{"compound": "amorphous HfO2 with 6.7 OH per nm²", "system": "reaction O-H* + RuCpEt(CO)2 → O-Ru(C5H5)(CO)2* + C2H6 (RuCpEt(CO)2 = dicarbonyl(cyclopentadienyl)(ethyl)ruthenium), 1.19 nm² cell, gas at 10 Pa", "method": "transition-state theory on optB88-vdW//r2SCAN+rVV10", "remark": "r2SCAN+rVV10 missed its lab check on sticking probabilities; one patch of a glass that a learned potential made; with estimated vibrations", "log10 of the rate constant from the adsorbed state in s⁻¹ at 250 °C": -2.7}
{"compound": "aqueous Si(CH₃)(NH₂)₂-NHSiH₃ + HF reaction (Si–N cleavage, SiCN cluster model)", "system": "3 extra explicit H2O, [etchant] = 1 M, associative pathway", "method": "ωB97M-V/C-PCM//B3LYP-D4", "remark": "this method missed its lab check", "Gibbs energy of the seventh transition state relative to the separated reactants (Si-N breaks, 25 °C) [kJ/mol]": 5.1, "Gibbs energy ΔG of the post-reactive complex relative to the reactants at infinite separation (25 °C) [kJ/mol]": -62.7}
{"compound": "the gas-phase ligand exchange AlCl3 + SiH3N(CH3)2 → Al(N(CH3)2)Cl2 + SiH3Cl", "method": "ωB97X-D3(BJ)", "first reactant's reacting Al–Cl bond length [Å]": 2.07, "Al–Cl Mayer bond order in the first reactant (reacting bond)": 1.27, "q(Al) (Hirshfeld, reactant 1) [e]": 0.54, "r(Si-N) for the reacting bond of reactant 2 [Å]": 1.72, "Si–N Mayer bond order in the second reactant (reacting bond)": 1.11, "silicon partial charge in reactant 2 (Hirshfeld scheme) [e]": 0.34}
{"compound": "wurtzite-type AlN with zinc substituted on 8.33% and zirconium on 8.33% of the cation sites", "system": "(0001) film, equibiaxial strain +3%, one SQS realization, cell contents Al₄₀Zn₄Zr₄N₄₈", "method": "DFT-PBEsol", "remark": "the same calculation in r2SCAN+rVV10 missed its lab check", "in-plane optical dielectric constant (perpendicular to c)": 5.20, "out-of-plane optical dielectric constant (parallel to c)": 5.52}
{"compound": "bare (110) face of molybdenum", "system": "reaction MoO2(acac)2 → MoO(acac)2* + O* (MoO2(acac)2 = bis(acetylacetonato)dioxomolybdenum) at a full inhibitor layer of acetic acid (bound by AcOH → C2H3O* + O* + ½ H2; 3.9 per nm²), 1.54 nm² supercell", "method": "rev-vdW-DF2//r2SCAN+rVV10", "remark": "not checked against measurements; other bonds change too", "adsorbed-product state energy with respect to the isolated reactants [eV]": -2.62}
{"compound": "near-interface N dangling bond back-bonded to three Ga atoms in SiO₂/GaN(1-100)", "system": "0.7 Å into the GaN from interface 2, total charge 0, reaction: N• + H2 → N-H + H", "method": "DFT-HSE06", "remark": "one path at one site in one model; not checked against measurements", "energy of the reaction-path starting point relative to the neutral dangling bond and H₂ at infinite separation [eV]": 0.00, "transition-state energy, ETS, with the bare neutral dangling bond and H₂ in the gas phase as the energy zero [eV]": 0.22, "relative energy of the final state (zero: separated neutral dangling bond and H₂ gas molecule) [eV]": -0.46, "reaction energy at infinite separation of reactants and products [eV]": -0.47}
{"compound": "amorphous InGaZnO4 of low density (5.53 g/cm³)", "system": "O atom (bonded to 2 In and 1 Zn; 2.87 Å from the defect) at an O vacancy holding one H (charge +1; as H on metal; the missing O was bonded to 2 In and 1 Ga; nearest metals In at 2.0 Å, In at 2.2 Å, Ga at 2.9 Å, Ga at 3.1 Å and Zn at 3.2 Å)", "method": "DFT-r2SCAN", "remark": "not checked against measurements; a learned potential made the glass; without the cell's charged background, about 0.2 eV higher per unit of positive charge; with the core hole its sign may differ", "initial-state contribution to the O 1s binding energy shift from the average over O atoms in the defect-free film [eV]": 0.10, "ΔEB(O 1s, initial state) with respect to the same site in the defect-free cell [eV]": 0.09}
{"compound": "EtSH/GaN(10-10) (clean surface)", "system": "adsorbed as the whole molecule, 1.01 per square nanometre", "method": "HSE06-D3//r2SCAN+rVV10", "remark": "not checked against measurements; at best metastable, as a reacted form is lower in r2SCAN+rVV10", "binding energy to the surface (negative if bound) [eV]": -1.37}
{"compound": "gallium antimonide", "system": "at 300 K within the relaxation time approximation", "method": "HSE06 (partly with r2SCAN force constants) + Boltzmann transport (3- and 4-phonon and isotope scattering)", "MFP at the 10% point of the phonon thermal conductivity accumulation function [nm]": 39, "MFP at the 50% point of the phonon thermal conductivity accumulation function [nm]": 650, "MFP at the 90% point of the phonon thermal conductivity accumulation function [nm]": 3500}
{"compound": "cubic ruthenium aluminide", "space_group": "#221", "system": "vacancy-assisted platinum migration, Al-site substitutional–vacancy pair, vacancy also on the Al site", "method": "optB86b-vdW on r2SCAN geometries", "remark": "not checked against measurements; a lower, disordered structure isn't counted; a structure wasn't relaxed in its final electronic state; an upper bound; activation energies built on it missed their lab check", "migration barrier in all three dimensions [eV]": 3.44, "maximum saddle-point energy of the dopant-moving jumps, with the lowest dopant–vacancy pair as zero [eV]": 1.45}
{"compound": "beta-Ga2O3", "space_group": "C2/m", "system": "N on O's site next to interstitial Ga, charge +2, at a 3-fold site of O and a 4-fold site of Ga, C1 but nearly Cs symmetry, local vibrational mode: the only one, mainly a stretch of Ga-N", "method": "DFT-r2SCAN", "remark": "its lab check passed, but had no case like this", "isotopic shift in harmonic frequency on replacing the defect's ¹⁴N with ¹⁵N [cm^-1]": -21.8}
{"compound": "Cl adsorbed on clean Ru(0001), coverage 11.9 nm⁻²", "system": "reaction Cl(g) → Cl(surface), 0.76 nm² surface cell", "method": "rev-vdW-DF2//r2SCAN+rVV10", "remark": "r2SCAN+rVV10 missed its lab check", "average ΔE of reaction over the coverage range from zero to the present coverage [eV]": -3.25}
{"compound": "In replacing Al at the 180° (11-20) DW in wurtzite-phase AlN", "system": "armchair-type inversion boundary, defect charge 0, wall area per defect 107 Å²", "method": "r2SCAN on r2SCAN+rVV10 geometries", "remark": "not checked against measurements", "energy of attraction between the defect and the domain wall (negative if they repel) [eV]": 0.016, "absolute value of the defect energy difference between the two domains [eV]": 0.000}
{"compound": "gas-phase reaction ZrCp(NMe2)3 + HF → ZrCpF(NMe2)2 + HNMe2", "method": "PBE0-D3(BJ)", "remark": "not checked against measurements", "ΔH(298 K) of reaction [kJ/mol]": -116.0, "entropy of reaction at 298 K and 1 bar [J/(mol K)]": 30}
{"compound": "zinc oxide", "system": "Cuᵢ defect", "method": "DFT-HSE06", "remark": "a lower state may be missing; this method missed its lab check on levels", "ZPL energy for electron capture by the +2 charge state [eV]": 1.97, "structural relaxation energy after a defect of charge +2 captures an electron [eV]": 1.47}
{"compound": "β-silicon carbide", "system": "Nᵢ defect", "method": "DFT-r2SCAN", "distance between N and its nearest neighbor C in the 0 charge state [Å]": 1.39}
{"compound": "intermediate of the gas-phase ligand exchange TiCl4 + Al(N(CH3)2)3 → Ti(N(CH3)2)Cl3 + Al(N(CH3)2)2Cl", "system": "singlet spin state, old bonds retained alongside the new", "method": "ωB97X-D3(BJ)", "Ti-Cl bond length (bond that breaks during the reaction) [Å]": 2.55, "Mayer bond order of the Ti–Cl bond broken in the reaction": 0.57, "Al-N bond length (bond that breaks during the reaction) [Å]": 1.99, "Mayer bond order of the Al–N bond broken in the reaction": 0.53, "Ti–N distance (bond formed in the reaction) [Å]": 2.01, "Mayer bond order of the Ti–N bond formed in the reaction": 0.79}
{"compound": "wurtzite Al0.75Sc0.25N with La on 8.33% of the cation sites", "system": "(0001) film at -3% biaxial strain, one quasi-random Al32Sc12La4N48 cell", "method": "DFT-r2SCAN", "remark": "the same calculation in r2SCAN+rVV10 missed its lab check", "in-plane optical dielectric constant (perpendicular to c)": 5.26, "out-of-plane optical dielectric constant (parallel to c)": 5.40}
{"compound": "hydrogen-terminated Si(001)-2×1 surface with one phosphorus atom on the nearest equivalent top-layer site that is not bonded to the reacting site", "system": "reaction H* + H* → H2(g) (recombinative desorption) at neighbouring atoms of two dimers in one row (Si-H and Si-H), no H on P, 2.36 nm² surface cell", "method": "transition-state theory on r2SCAN+rVV10", "remark": "this method missed its lab check on barriers", "log10(k/s⁻¹) at 400 °C": -3.2, "log10(k/s⁻¹) at 600 °C": 0.8, "log10(k/s⁻¹) at 800 °C": 3.3, "log10(k/s⁻¹) at 1000 °C": 5.0}
{"compound": "acid ionization of [Sb(H₂PO₄)(OH)₂(H₂O)₂] to [Sb(HPO₄)(OH)₂(H₂O)]⁻ and H⁺ with loss of H₂O in aqueous solution", "system": "ligand, in any protonation state: phosphate", "method": "ωB97M-V/SMD//B3LYP-D4 with no outer waters and a literature proton hydration energy", "remark": "this method missed its lab check; the method's mean absolute error on like measurements is 4.1 log units", "acid dissociation exponent at 25 °C": 2.1, "standard Gibbs free energy of reaction at 25 °C [kJ/mol]": 11.7}
{"compound": "one adsorbed manganese atom at a step with a triangular microfacet (B type) on the (111) surface of copper", "method": "transition-state theory on RPBE with r2SCAN+rVV10's prefactor", "remark": "the same calculation in r2SCAN+rVV10 missed its lab check on barriers", "rate constant k(25 °C) per path for descent of the step by hopping [s⁻¹]": 37000, "rate constant k(100 °C) per path for descent of the step by hopping [s⁻¹]": 1.3e+06, "rate constant k(250 °C) per path for descent of the step by hopping [s⁻¹]": 7.7e+07, "rate constant k(400 °C) per path for descent of the step by hopping [s⁻¹]": 7.3e+08}
{"compound": "a shorted capacitor of polar (Pca21) Hf0.5Zr0.5O2 (001) between W(110) electrodes", "system": "8 cation planes thick, ordered alloy, bcc W strained to fit the film, abrupt single-domain model, polarization counted from cubic fluorite, with La in place of all the outermost cations and 1/2 O removed for each outermost cation at its top interface, polarized toward the top interface, planes counted from the interface that the polarization points away from", "method": "r2SCAN+rVV10", "remark": "not checked against measurements", "PDOS of cation plane 1 at the Fermi level [per eV per cation]": 0.090, "PDOS of cation plane 2 at the Fermi level [per eV per cation]": 0.0055, "PDOS of cation plane 3 at the Fermi level [per eV per cation]": 0.00029, "PDOS of cation plane 4 at the Fermi level [per eV per cation]": 2.6e-05, "PDOS of cation plane 5 at the Fermi level [per eV per cation]": 4.6e-05, "PDOS of cation plane 6 at the Fermi level [per eV per cation]": 0.00056}
{"compound": "aqueous reaction H8F2O5Si5 (SMILES F[Si]1(F)O[SiH2]O[SiH2]O[SiH2]O[SiH2]O1) + H3PO4 → SiF2(OP(O)(OH)2)(OSiH2OSiH2OSiH2OSiH2OH)", "system": "1 M in pure H2O, no dissociation, no explicit solvent waters", "method": "r2SCAN-D4/SMD//B3LYP-D4", "remark": "checked against only a few measurements", "Gibbs free energy of reaction at 25 °C [kJ/mol]": 36.4}
{"compound": "methylated amorphous SiO2 (a model of SiOCH), with 2.8 Si-CH3 and 1.4 OH per nm², carrying the product of O-H* + WF6 → O-WF5* + HF", "system": "H2 adsorbed, 1.45 nm² cell", "method": "transition-state theory on HSE06-D3(BJ)//r2SCAN+rVV10", "remark": "not checked against measurements; one patch of a glass that a learned potential made; the slab may have a lower form", "Arrhenius activation energy for molecular desorption (250 °C) [eV]": 0.02, "log10 k_des (k_des in s⁻¹) for desorption of the intact molecule at 150 °C": 12.1, "log10 k_des (k_des in s⁻¹) for desorption of the intact molecule at 250 °C": 12.2, "log10 k_des (k_des in s⁻¹) for desorption of the intact molecule at 350 °C": 12.2, "log10 k_des (k_des in s⁻¹) for desorption of the intact molecule at 450 °C": 12.2}